DFT results

* RuRhGa2 intermetallic [Fm-3m]: DFT (r2SCAN) net magnetic moment μ 0.00 μB/atom